Calculated properties

| crystal | system | theory | remark | infrared intensity per cell of a single line as high as the gain peak [km/mol] |
|---|---|---|---|---|
| SiO2(101) (α-cristobalite, 4.9 single silanols/nm²) | gain peak (mostly the antisymmetric Si-O stretch of O bonded to two Si) in the infrared difference spectrum (after less before, reacting groups only, field normal to the surface, 20 cm-1 line width) of the step O-SiH2I* + H2O → O-SiH2(OH)* + HI (earlier: SiH2I2 binds at O-H and loses I as HI), 1.6 nm² cell | r2SCAN+rVV10 | not checked against measurements; the product may have lower forms | 200 |